First-principles data

r2SCAN run on Pd2Au3Zn4 intermetallic in C2/m finished: D(EF) = 0.23 per eV per atom
r2SCAN run on MgNiIn5 intermetallic in P4/mmm finished: D(EF) = 0.39 per eV per atom
r2SCAN run on strontium gallium aluminum germanide Sr2Ga3Al4Ge in P-4m2 finished: D(EF) = 0.21 per eV per atom
r2SCAN run on LaAu2Al2 intermetallic in I4/mmm finished: D(EF) = 0.46 per eV per atom
r2SCAN+rVV10 run on Ba3AsAt2 in C2/m finished: D(EF) = 0.48 per eV per atom
r2SCAN run on Sc6RhZn3 in P21/m finished: D(EF) = 0.62 per eV per atom
r2SCAN run on TaZn3Ga3 in R-3m finished: D(EF) = 0.19 per eV per atom
r2SCAN run on Ca2Pd5Ga2Al intermetallic in P4/mbm finished: D(EF) = 0.31 per eV per atom
r2SCAN+U run on Sr4ZnFe3O12 in Im-3m finished: D(EF) = 0.28 per eV per atom
r2SCAN run on La2RhGa12 intermetallic in P4/nbm finished: D(EF) = 0.18 per eV per atom
r2SCAN run on Ba2PdZn6Al in R-3m finished: D(EF) = 0.48 per eV per atom
r2SCAN run on Zr5MnFe4 intermetallic in P4/mmm finished: D(EF) = 0.62 per eV per atom
r2SCAN run on Ag5BrCl5 in C2/m finished: D(EF) = 0.37 per eV per atom
r2SCAN+rVV10 run on HfSnBi intermetallic in P4/nmm finished: D(EF) = 0.42 per eV per atom
r2SCAN run on Ta6Mo5Mn intermetallic in Immm finished: D(EF) = 0.63 per eV per atom
r2SCAN run on ZrPd6Au2 intermetallic in P4_2/mnm finished: D(EF) = 0.38 per eV per atom